Relaxed structures from a DFT study of W in place of Ti at the head-to-tail 90° domain wall on (101) in tetragonal PbTiO3

They can include metastable forms and reference structures, such as a clean host or a free molecule. Learned potentials proposed many of the starting structures, and made any amorphous part.

The defect with the wall at one place (O156Pb52Ti51W, charge +2), relaxed in r2SCAN+rVV10:
260
Lattice="5.7218 7.7498 0 -5.7218 7.7498 0 3.3436 -0.0001 37.0891" pbc="T T T"
O -4.188 5.813 0.427
O 1.534 5.813 0.427
O -4.188 9.688 0.427
O 1.534 9.688 0.427
O -1.32 1.938 0.486
O -1.32 5.813 0.486
O -1.32 9.688 0.486
O -1.32 13.563 0.486
O 0.131 3.876 1.853
O 0.131 7.751 1.853
O 5.853 7.751 1.853
O 0.131 11.626 1.853
Ti -0.056 1.939 2.105
Ti -0.056 5.813 2.105
Ti -0.056 9.688 2.105
Ti -0.056 13.563 2.105
Pb 2.711 3.876 2.229
Pb -3.011 7.751 2.229
Pb 2.71 7.751 2.229
Pb 2.711 11.626 2.229
O 1.481 1.939 3.288
O -1.377 5.813 3.303
O 1.481 5.813 3.288
O 4.345 5.813 3.303
O -1.377 9.688 3.303
O 1.481 9.688 3.288
O 4.345 9.688 3.303
O 1.481 13.563 3.288
O 2.799 3.876 4.707
O -2.922 7.751 4.707
O 2.799 7.751 4.707
O 2.799 11.626 4.707
Ti -3.181 5.814 4.962
Ti 2.541 5.814 4.962
Ti -3.181 9.689 4.962
Ti 2.541 9.688 4.962
Pb -0.437 3.876 5.059
Pb -0.438 7.752 5.059
Pb 5.285 7.751 5.058
Pb -0.437 11.626 5.059
O -1.617 5.814 6.146
O 4.105 5.814 6.145
O -1.617 9.688 6.145
O 4.105 9.689 6.145
O 1.239 1.939 6.153
O 1.239 5.814 6.154
O 1.239 9.688 6.153
O 1.239 13.564 6.152
O -0.307 3.877 7.574
O -0.307 7.751 7.574
O 5.416 7.752 7.573
O -0.306 11.626 7.574
Ti -0.579 1.939 7.81
Ti -0.577 5.814 7.81
Ti -0.579 9.689 7.81
Ti -0.577 13.564 7.809
Pb 2.16 3.878 7.912
Pb -3.562 7.753 7.91
Pb 2.16 7.75 7.912
Pb 2.16 11.626 7.91
O 1.001 1.939 8.997
O -1.871 5.814 9.015
O 1 5.814 9
O 3.851 5.814 9.013
O -1.873 9.69 9.012
O 1 9.689 8.998
O 3.849 9.689 9.012
O 1.002 13.564 8.996
O 2.305 3.877 10.43
O -3.416 7.752 10.429
O 2.305 7.752 10.43
O 2.305 11.627 10.429
Ti 2.034 1.941 10.657
Pb -0.952 3.882 10.742
Ti 2.037 5.814 10.664
Pb -0.952 7.746 10.741
Pb 4.768 7.749 10.746
Ti 2.034 9.688 10.657
Pb -0.954 11.63 10.746
Ti 2.039 13.564 10.657
O 0.733 1.94 11.86
O -2.105 5.814 11.858
O 0.735 5.814 11.867
O 3.615 5.814 11.854
O -2.106 9.686 11.852
O 0.733 9.689 11.861
O 3.615 9.693 11.852
O 0.735 13.565 11.857
O -0.784 3.883 13.273
O -0.784 7.746 13.273
O 4.936 7.756 13.278
O -0.785 11.623 13.278
Ti -1.009 5.813 13.505
Ti 4.716 5.813 13.504
Ti -1.01 9.674 13.485
Ti 4.711 9.703 13.486
Pb 1.727 3.882 13.581
Pb 1.727 7.743 13.581
Pb -4.006 7.754 13.555
Pb 1.716 11.621 13.555
O 0.54 1.938 14.674
O -2.342 5.814 14.732
O 0.543 5.815 14.688
O 3.399 5.814 14.734
O -2.32 9.699 14.726
O 0.54 9.691 14.674
O 3.401 9.681 14.726
O 0.544 13.566 14.661
O 1.912 3.882 16.083
O -3.841 7.747 16.077
O 1.913 7.745 16.084
O 1.879 11.631 16.078
Ti 1.931 1.922 16.31
Ti 1.95 5.812 16.33
Pb 4.785 7.847 16.277
Ti 1.931 9.7 16.311
Pb -0.939 11.521 16.277
Ti 1.969 13.561 16.268
Pb -0.877 3.894 16.398
Pb -0.878 7.725 16.398
O 0.445 1.935 17.489
O -2.406 5.814 17.489
O 0.469 5.814 17.504
O 3.375 5.813 17.537
O -2.39 9.693 17.499
O 0.445 9.691 17.489
O 3.331 9.686 17.499
O 0.412 13.566 17.514
O -0.913 3.874 18.89
O 4.794 7.711 18.87
O -0.914 7.752 18.89
O -0.923 11.665 18.869
W 4.933 5.812 19.041
Ti -0.739 9.663 19.131
Ti 4.983 9.711 19.131
Ti -0.716 5.812 19.172
Pb 2.122 3.791 19.282
Pb -3.435 7.766 19.266
Pb 2.122 7.832 19.282
Pb 2.287 11.607 19.266
O 0.596 1.944 20.298
O -2.262 5.812 20.325
O 0.618 5.813 20.331
O 3.496 5.811 20.27
O -2.269 9.698 20.303
O 0.596 9.68 20.298
O 3.453 9.679 20.303
O 0.531 13.563 20.257
O 2.151 3.877 21.713
O -3.565 7.745 21.729
O 2.152 7.747 21.713
O 2.156 11.63 21.73
Ti 2.383 1.93 22.033
Ti 2.343 5.812 22.042
Ti 2.383 9.695 22.033
Ti 2.411 13.562 22.056
Pb -0.378 3.861 22.19
Pb -0.378 7.763 22.19
Pb 5.343 7.768 22.202
Pb -0.379 11.606 22.202
O 0.839 1.939 23.188
O -1.999 5.812 23.214
O 0.847 5.813 23.203
O 3.697 5.812 23.163
O -2.009 9.689 23.183
O 0.839 9.685 23.188
O 3.712 9.686 23.183
O 0.838 13.563 23.176
O -0.45 3.874 24.621
O -0.451 7.751 24.622
O 5.267 7.75 24.608
O -0.454 11.624 24.608
Ti -0.226 5.812 24.931
Ti 5.506 5.812 24.91
Ti -0.219 9.684 24.925
Ti 5.503 9.691 24.925
Pb 2.747 3.879 25.059
Pb 2.747 7.746 25.059
Pb -2.977 7.753 25.067
Pb 2.744 11.621 25.067
O 1.107 1.934 26.076
O -1.766 5.812 26.08
O 1.104 5.812 26.079
O 3.954 5.812 26.062
O -1.766 9.69 26.072
O 1.107 9.691 26.076
O 3.956 9.685 26.072
O 1.105 13.562 26.066
O 2.655 3.875 27.496
O -3.065 7.75 27.499
O 2.655 7.75 27.495
O 2.656 11.625 27.499
Ti 2.892 1.939 27.794
Ti 2.892 5.812 27.79
Ti 2.892 9.686 27.794
Ti 2.893 13.562 27.798
Pb 0.141 3.875 27.932
Pb 0.14 7.75 27.932
Pb 5.86 7.75 27.931
Pb 0.138 11.625 27.931
O 1.34 1.938 28.95
O 4.212 5.812 28.949
O 1.34 9.687 28.95
O 1.339 13.562 28.949
O -1.509 5.812 28.959
O 1.341 5.813 28.95
O -1.51 9.689 28.954
O 4.212 9.686 28.954
O 0.037 3.875 30.375
O 5.759 7.75 30.373
O 0.037 7.75 30.375
O 0.037 11.625 30.373
Ti 0.277 5.813 30.662
Ti 5.999 5.813 30.662
Ti 0.277 9.688 30.662
Ti 5.999 9.687 30.662
Pb 3.251 3.875 30.789
Pb 3.251 7.75 30.789
Pb -2.47 7.751 30.79
Pb 3.252 11.624 30.79
O 1.595 1.937 31.828
O -1.279 5.813 31.823
O 1.595 5.813 31.828
O 4.442 5.813 31.821
O -1.28 9.688 31.822
O 1.595 9.688 31.828
O 4.442 9.687 31.822
O 1.595 13.562 31.827
O 3.135 3.875 33.246
O -2.587 7.75 33.247
O 3.135 7.75 33.246
O 3.135 11.625 33.247
Ti 3.37 1.938 33.525
Ti 3.37 5.813 33.524
Ti 3.37 9.687 33.525
Ti 3.37 13.563 33.525
Pb 0.632 3.875 33.64
Pb 0.632 7.75 33.64
Pb 6.354 7.75 33.64
Pb 0.632 11.625 33.64
O 1.813 1.938 34.686
O -1.034 5.813 34.702
O 1.813 5.813 34.686
O 4.688 5.813 34.701
O -1.034 9.688 34.702
O 1.813 9.688 34.686
O 4.688 9.688 34.702
O 1.813 13.563 34.685
O 0.487 3.875 36.097
O 0.487 7.75 36.097
O 6.209 7.75 36.097
O 0.488 11.625 36.097
Ti 0.668 5.813 36.38
Ti 6.39 5.813 36.38
Ti 0.668 9.688 36.38
Ti 6.389 9.688 36.38
Pb 3.648 3.876 36.463
Pb -2.073 7.751 36.463
Pb 3.648 7.75 36.463
Pb 3.648 11.625 36.463

The defect with the wall at one place (O156Pb52Ti51W, charge +2), relaxed in r2SCAN+rVV10 with forces of up to 0.11 eV/Å left:
260
Lattice="5.7218 7.7498 0 -5.7218 7.7498 0 3.1135 -0.0001 37.0891" pbc="T T T"
O 1.317 1.938 0.428
O 1.317 5.813 0.427
O 1.317 9.688 0.427
O 1.317 13.563 0.428
O -1.537 5.813 0.487
O 4.185 5.813 0.487
O -1.537 9.688 0.487
O 4.185 9.688 0.487
O -0.087 3.876 1.853
O -0.087 7.751 1.853
O 5.635 7.751 1.853
O -0.087 11.626 1.853
Ti -0.275 1.939 2.103
Ti -0.275 5.813 2.103
Ti -0.275 9.688 2.103
Ti -0.275 13.563 2.103
Pb 2.492 3.876 2.226
Pb -3.23 7.751 2.226
Pb 2.492 7.751 2.226
Pb 2.492 11.626 2.226
O 1.263 1.939 3.287
O -1.595 5.813 3.302
O 1.263 5.813 3.287
O 4.126 5.813 3.302
O -1.595 9.688 3.302
O 1.263 9.688 3.287
O 4.126 9.688 3.302
O 1.263 13.563 3.287
O 2.581 3.876 4.706
O -3.141 7.751 4.706
O 2.581 7.751 4.706
O 2.581 11.626 4.706
Ti -3.4 5.814 4.958
Ti 2.322 5.814 4.958
Ti -3.4 9.689 4.958
Ti 2.322 9.688 4.958
Pb -0.657 3.876 5.054
Pb -0.657 7.751 5.054
Pb 5.065 7.752 5.053
Pb -0.657 11.626 5.053
O -1.836 5.814 6.142
O 3.886 5.814 6.141
O -1.835 9.688 6.141
O 3.887 9.689 6.141
O 1.02 1.939 6.151
O 1.02 5.814 6.152
O 1.02 9.688 6.151
O 1.02 13.564 6.151
O -0.527 3.877 7.571
O -0.527 7.751 7.571
O 5.195 7.752 7.57
O -0.527 11.626 7.57
Ti -0.799 5.814 7.805
Ti 4.923 5.814 7.803
Ti -0.8 9.689 7.804
Ti 4.922 9.689 7.804
Pb 1.939 3.878 7.906
Pb -3.783 7.752 7.905
Pb 1.939 7.75 7.906
Pb 1.939 11.626 7.905
O 0.778 1.939 8.992
O -2.092 5.814 9.01
O 0.778 5.814 8.995
O 3.629 5.814 9.008
O -2.094 9.688 9.007
O 0.778 9.688 8.993
O 3.628 9.69 9.007
O 0.778 13.564 8.992
O 2.082 3.876 10.425
O -3.642 7.751 10.424
O 2.082 7.752 10.425
O 2.079 11.627 10.424
Ti 1.806 1.94 10.652
Pb -1.178 3.881 10.733
Ti 1.809 5.814 10.657
Pb -1.178 7.746 10.733
Pb 4.543 7.75 10.736
Ti 1.806 9.688 10.652
Pb -1.178 11.628 10.735
Ti 1.806 13.564 10.652
O 3.391 5.814 11.845
O -2.333 9.684 11.844
O 3.389 9.694 11.844
O 0.506 1.944 11.854
O -2.336 5.814 11.853
O 0.511 5.814 11.86
O 0.505 9.684 11.854
O 0.505 13.564 11.851
O -1.014 3.884 13.273
O -1.014 7.743 13.273
O 4.707 7.756 13.276
O -1.014 11.621 13.277
Ti -1.269 5.814 13.493
Ti 4.471 5.814 13.486
Ti -1.253 9.678 13.474
Ti 4.468 9.699 13.474
Pb 1.473 3.878 13.576
Pb 1.473 7.749 13.576
Pb -4.249 7.752 13.57
Pb 1.473 11.625 13.57
O 0.312 1.948 14.677
O -2.58 5.813 14.712
O 0.312 5.814 14.705
O 3.17 5.813 14.714
O -2.555 9.695 14.705
O 0.312 9.679 14.677
O 3.166 9.684 14.705
O 0.316 13.564 14.667
O 1.669 3.883 16.088
O -4.09 7.748 16.078
O 1.67 7.744 16.088
O 1.63 11.629 16.078
Ti 1.492 1.925 16.326
Ti 1.491 5.813 16.325
Pb 4.225 7.82 16.276
Ti 1.491 9.701 16.326
Pb -1.497 11.555 16.275
Ti 1.517 13.563 16.308
Pb -1.452 3.883 16.384
Pb -1.452 7.743 16.384
O 0.102 1.943 17.519
O -2.749 5.813 17.479
O 0.124 5.814 17.527
O 3.048 5.813 17.528
O -2.734 9.691 17.488
O 0.102 9.682 17.519
O 2.987 9.688 17.488
O 0.076 13.564 17.534
O 4.404 3.914 18.882
O 4.402 7.713 18.882
O -1.324 7.751 18.899
O 4.399 11.625 18.899
W 4.508 5.813 19.047
Ti -1.146 9.66 19.129
Ti 4.576 9.714 19.129
Ti -1.121 5.812 19.168
Pb 1.717 3.779 19.282
Pb -3.84 7.76 19.281
Pb 1.718 7.845 19.282
Pb 1.882 11.614 19.28
O 3.04 1.951 20.304
O 0.202 5.813 20.339
O 3.088 5.812 20.277
O 5.84 5.814 20.263
O 0.181 9.671 20.31
O 3.04 9.676 20.304
O 5.903 9.703 20.31
O 3.046 13.562 20.326
O 1.732 3.879 21.715
O 1.732 7.746 21.715
O 7.459 7.746 21.732
O 1.736 11.628 21.733
Ti 1.967 1.933 22.036
Ti 1.923 5.812 22.049
Ti 1.967 9.692 22.035
Ti 1.993 13.562 22.057
Pb -0.789 3.86 22.185
Pb -0.789 7.764 22.185
Pb 4.934 7.767 22.199
Pb -0.787 11.606 22.199
O 3.292 1.939 23.188
O 0.426 5.812 23.207
O 3.275 5.812 23.171
O 6.14 5.813 23.179
O 0.42 9.684 23.191
O 3.292 9.685 23.188
O 6.142 9.69 23.191
O 3.3 13.562 23.218
O 4.841 3.874 24.61
O -0.879 7.75 24.624
O 4.84 7.751 24.61
O 4.843 11.624 24.623
Ti -0.656 5.812 24.932
Ti 5.077 5.812 24.91
Ti -0.648 9.683 24.925
Ti 5.074 9.691 24.925
Pb 2.32 3.878 25.059
Pb 2.32 7.746 25.059
Pb -3.405 7.754 25.066
Pb 2.316 11.62 25.066
O 3.525 1.94 26.074
O 0.672 5.812 26.082
O 3.523 5.812 26.065
O 6.395 5.812 26.069
O 0.675 9.69 26.079
O 3.525 9.685 26.074
O 6.397 9.684 26.079
O 3.524 13.562 26.082
O 2.22 3.875 27.497
O 2.22 7.749 27.497
O 7.943 7.75 27.5
O 2.221 11.625 27.5
Ti 2.455 1.938 27.794
Ti 2.454 5.812 27.79
Ti 2.455 9.686 27.794
Ti 2.456 13.562 27.798
Pb -0.296 3.875 27.93
Pb -0.296 7.749 27.93
Pb 5.424 7.749 27.929
Pb -0.298 11.625 27.929
O 3.774 1.939 28.956
O 0.903 5.812 28.952
O 3.774 5.812 28.951
O 6.623 5.812 28.951
O 0.903 9.687 28.952
O 3.774 9.686 28.956
O 6.624 9.688 28.952
O 3.774 13.562 28.96
O 5.318 3.875 30.375
O 5.318 7.75 30.375
O -0.404 7.75 30.377
O 5.318 11.625 30.377
Ti -0.164 5.813 30.662
Ti 5.558 5.813 30.662
Ti -0.163 9.688 30.662
Ti 5.558 9.687 30.662
Pb 2.811 3.875 30.788
Pb 2.811 7.75 30.788
Pb -2.91 7.751 30.79
Pb 2.811 11.625 30.79
O 4.001 1.938 31.824
O 1.153 5.813 31.83
O 4 5.812 31.823
O 6.875 5.813 31.829
O 1.153 9.688 31.829
O 4.001 9.687 31.824
O 6.875 9.687 31.83
O 4.001 13.562 31.825
O 2.691 3.875 33.248
O 2.691 7.75 33.248
O 8.413 7.75 33.249
O 2.691 11.625 33.249
Ti 2.927 1.938 33.525
Ti 2.926 5.813 33.524
Ti 2.927 9.688 33.525
Ti 2.927 13.563 33.525
Pb 0.189 3.875 33.639
Pb 0.189 7.75 33.639
Pb 5.911 7.75 33.639
Pb 0.189 11.625 33.639
O 4.243 1.938 34.704
O 1.369 5.813 34.687
O 4.243 5.813 34.703
O 7.09 5.813 34.687
O 1.369 9.688 34.687
O 4.243 9.688 34.704
O 7.09 9.688 34.687
O 4.243 13.563 34.704
O 5.763 3.876 36.098
O 0.041 7.75 36.099
O 5.763 7.75 36.098
O 5.763 11.625 36.098
Ti 0.22 5.813 36.379
Ti 5.942 5.813 36.379
Ti 0.22 9.688 36.379
Ti 5.942 9.688 36.379
Pb 3.202 3.876 36.462
Pb -2.52 7.751 36.462
Pb 3.202 7.75 36.462
Pb 3.202 11.625 36.462

The defect with the wall at one place (O156Pb52Ti51W, charge +2), relaxed in r2SCAN+rVV10:
260
Lattice="5.7218 7.7498 0 -5.7218 7.7498 0 2.8701 -0.0001 37.0891" pbc="T T T"
O 1.325 1.938 0.423
O 1.325 5.813 0.423
O 1.325 9.688 0.423
O 1.325 13.563 0.423
O -1.529 5.813 0.481
O 4.193 5.813 0.481
O -1.529 9.688 0.481
O 4.193 9.688 0.481
O -0.077 3.876 1.848
O -0.078 7.751 1.848
O 5.644 7.751 1.848
O -0.077 11.625 1.848
Ti -0.265 1.938 2.099
Ti -0.265 5.813 2.099
Ti -0.265 9.688 2.099
Ti -0.264 13.563 2.099
Pb 2.502 3.876 2.222
Pb -3.22 7.751 2.222
Pb 2.502 7.751 2.222
Pb 2.502 11.626 2.222
O 1.273 1.938 3.283
O -1.586 5.813 3.297
O 1.272 5.813 3.283
O 4.136 5.813 3.297
O -1.586 9.688 3.297
O 1.273 9.688 3.283
O 4.136 9.688 3.297
O 1.273 13.563 3.282
O 2.593 3.876 4.701
O -3.129 7.751 4.701
O 2.593 7.751 4.701
O 2.593 11.626 4.701
Pb -0.644 3.876 5.049
Ti -3.387 5.813 4.954
Ti 2.334 5.814 4.954
Pb -0.644 7.751 5.049
Pb 5.078 7.751 5.049
Ti -3.388 9.688 4.954
Ti 2.334 9.688 4.954
Pb -0.644 11.626 5.049
O 1.033 1.938 6.147
O -1.822 5.813 6.136
O 1.033 5.813 6.147
O 3.899 5.813 6.136
O -1.822 9.688 6.136
O 1.033 9.688 6.147
O 3.9 9.689 6.136
O 1.033 13.563 6.146
O -0.512 3.876 7.565
O -0.512 7.751 7.565
O 5.209 7.751 7.565
O -0.513 11.626 7.565
Ti -0.785 1.938 7.799
Ti -0.784 5.814 7.798
Ti -0.785 9.689 7.799
Ti -0.785 13.564 7.799
Pb 1.955 3.877 7.903
Pb -3.767 7.752 7.901
Pb 1.955 7.751 7.903
Pb 1.954 11.626 7.901
O 0.792 1.94 8.99
O -2.078 5.814 9.002
O 0.792 5.814 8.992
O 3.644 5.814 9.003
O -2.079 9.688 9.001
O 0.791 9.688 8.99
O 3.643 9.689 9.001
O 0.791 13.564 8.989
O 2.1 3.876 10.422
O -3.624 7.751 10.419
O 2.1 7.752 10.422
O 2.098 11.626 10.419
Ti 1.822 1.938 10.648
Ti 1.821 9.69 10.648
Ti 1.82 13.564 10.647
Pb -1.161 3.878 10.728
Ti 1.824 5.814 10.652
Pb -1.161 7.75 10.728
Pb 4.56 7.748 10.736
Pb -1.162 11.63 10.736
O -2.317 5.814 11.838
O 3.408 5.814 11.84
O -2.314 9.687 11.836
O 3.408 9.691 11.836
O 0.529 1.944 11.857
O 0.533 5.814 11.86
O 0.529 9.684 11.857
O 0.529 13.564 11.855
O -1.002 3.882 13.268
O -1.002 7.746 13.267
O 4.719 7.754 13.277
O -1.003 11.623 13.277
Ti -1.279 5.814 13.479
Ti 4.456 5.814 13.489
Ti -1.262 9.68 13.473
Ti 4.459 9.697 13.473
Pb 1.46 3.869 13.576
Pb -4.26 7.745 13.589
Pb 1.46 7.758 13.576
Pb 1.462 11.632 13.589
O 0.309 1.948 14.689
O -2.575 5.814 14.692
O 0.305 5.814 14.707
O 3.162 5.814 14.707
O -2.559 9.697 14.694
O 0.309 9.68 14.688
O 3.163 9.681 14.694
O 0.311 13.564 14.687
O 1.642 3.885 16.11
O -4.115 7.75 16.105
O 1.642 7.742 16.11
O 1.606 11.628 16.105
Ti 1.387 1.933 16.349
Ti 1.372 5.813 16.322
Pb 4.115 7.823 16.3
Ti 1.387 9.694 16.349
Pb -1.607 11.553 16.299
Pb -1.601 3.892 16.394
Pb -1.601 7.734 16.394
Ti 1.385 13.563 16.357
O 0.051 1.946 17.548
O -2.796 5.814 17.5
O 0.062 5.814 17.542
O 3.003 5.813 17.544
O -2.777 9.695 17.503
O 0.051 9.681 17.548
O 2.945 9.683 17.503
O 0.022 13.564 17.566
O 4.306 3.917 18.903
O 4.305 7.71 18.902
O -1.434 7.754 18.915
O 4.288 11.622 18.915
W 4.294 5.813 19.081
Ti -1.388 9.665 19.144
Ti 4.333 9.71 19.144
Ti -1.367 5.812 19.176
Pb 1.393 3.79 19.285
Pb -4.124 7.772 19.298
Pb 1.392 7.834 19.285
Pb 1.597 11.601 19.298
O 2.863 1.947 20.321
O 0.027 5.813 20.327
O 2.928 5.813 20.311
O 5.692 5.814 20.271
O 0.01 9.677 20.308
O 2.863 9.679 20.321
O 5.732 9.699 20.309
O 2.867 13.563 20.341
O 1.505 3.88 21.717
O 1.505 7.745 21.716
O 7.235 7.748 21.728
O 1.512 11.627 21.728
Ti 1.719 1.94 22.035
Ti 1.718 9.685 22.035
Ti 1.67 5.812 22.058
Ti 1.741 13.562 22.053
Pb -1.048 3.857 22.186
Pb -1.049 7.766 22.186
Pb 4.685 7.768 22.196
Pb -1.037 11.606 22.195
O 3.049 1.941 23.189
O 0.181 5.812 23.207
O 3.029 5.812 23.178
O 5.901 5.813 23.179
O 0.18 9.685 23.191
O 3.048 9.684 23.189
O 5.902 9.69 23.191
O 3.052 13.562 23.216
O 4.594 3.874 24.608
O -1.128 7.751 24.619
O 4.594 7.751 24.608
O 4.594 11.624 24.619
Ti -0.908 5.812 24.931
Ti 4.826 5.812 24.909
Ti -0.898 9.684 24.924
Ti 4.823 9.69 24.924
Pb 2.071 3.879 25.057
Pb 2.071 7.746 25.057
Pb -3.657 7.754 25.063
Pb 2.065 11.62 25.063
O 3.277 1.94 26.072
O 0.421 5.812 26.08
O 3.276 5.812 26.064
O 6.146 5.812 26.066
O 0.426 9.69 26.077
O 3.277 9.685 26.072
O 6.148 9.685 26.077
O 3.275 13.562 26.079
O 1.973 3.875 27.495
O 1.973 7.75 27.495
O 7.695 7.75 27.496
O 1.973 11.625 27.496
Ti 2.208 1.938 27.792
Ti 2.208 5.812 27.788
Ti 2.208 9.686 27.792
Ti 2.208 13.562 27.795
Pb -0.543 3.875 27.928
Pb -0.543 7.75 27.928
Pb 5.176 7.75 27.927
Pb -0.546 11.625 27.927
O 0.657 5.812 28.948
O 3.528 5.812 28.949
O 6.376 5.812 28.947
O 0.656 9.687 28.948
O 6.378 9.688 28.948
O 3.527 1.939 28.953
O 3.527 9.686 28.953
O 3.527 13.562 28.956
O 5.074 3.875 30.371
O 5.074 7.75 30.371
O -0.647 7.75 30.373
O 5.075 11.625 30.373
Ti -0.406 5.813 30.659
Ti 5.315 5.813 30.659
Ti -0.407 9.688 30.659
Ti 5.315 9.687 30.659
Pb 2.567 3.875 30.785
Pb 2.567 7.75 30.785
Pb -3.154 7.75 30.786
Pb 2.568 11.625 30.786
O 3.758 1.938 31.82
O 0.911 5.813 31.826
O 3.758 5.813 31.819
O 6.632 5.813 31.825
O 0.911 9.688 31.825
O 3.758 9.687 31.82
O 6.632 9.687 31.825
O 3.758 13.562 31.82
O 2.451 3.875 33.244
O 2.451 7.75 33.244
O 8.173 7.75 33.244
O 2.451 11.625 33.244
Ti 2.687 1.938 33.521
Ti 2.687 5.813 33.521
Ti 2.687 9.687 33.521
Ti 2.688 13.563 33.521
Pb -0.051 3.875 33.635
Pb -0.051 7.75 33.635
Pb 5.671 7.75 33.635
Pb -0.051 11.625 33.635
O 4.005 1.938 34.699
O 1.13 5.813 34.682
O 4.005 5.813 34.698
O 6.852 5.813 34.682
O 1.13 9.688 34.682
O 4.005 9.687 34.699
O 6.852 9.688 34.682
O 4.005 13.563 34.699
O 5.526 3.875 36.093
O -0.195 7.75 36.094
O 5.526 7.75 36.093
O 5.526 11.625 36.094
Ti -0.016 5.813 36.376
Ti 5.707 5.813 36.375
Ti -0.015 9.688 36.376
Ti 5.706 9.688 36.376
Pb 2.965 3.876 36.458
Pb -2.757 7.751 36.458
Pb 2.965 7.75 36.458
Pb 2.965 11.625 36.458
